Computed values

We ran LAK on r2SCAN geometries on an O atom (bonded to 2 In and 2 Zn; 3.37 Å from the defect) at an O vacancy with one H 2.0 Å away (charge -1; as H on metal; the missing O was bonded to 1 In, 1 Ga and 1 Zn; the metals nearest to the vacant site are Zn at 1.6 Å, Ga at 1.7 Å, In at 2.3 Å, Zn at 3.4 Å and In at 3.4 Å) in amorphous 5:1:6 indium-gallium-zinc oxide (remark: such values missed their lab check; a learned potential made the glass; it may ionize in a larger cell; metals trap two of the electrons, and in HSE06 such forms are almost never as stable as charge +1; the sign means little, as η is near 1) and found that its quadrupole coupling C_Q of ¹⁷O is 3.19 MHz.
We ran r²SCAN on an O atom (bonded to 4 In; 3.16 Å from the defect) at an O vacancy holding one H (charge +1; as H on metal; the missing O was bonded to 2 In and 1 Ga; nearest metals In at 1.9 Å, In at 2.1 Å, Ga at 2.7 Å, Ga at 3.1 Å and Ga at 3.4 Å) in amorphous 3:2:1 indium-gallium-zinc oxide (remark: such values missed their lab check; a learned potential made the glass) and found that its quadrupole coupling C_Q of ¹⁷O is 1.34 MHz and its field-gradient asymmetry η is 0.86.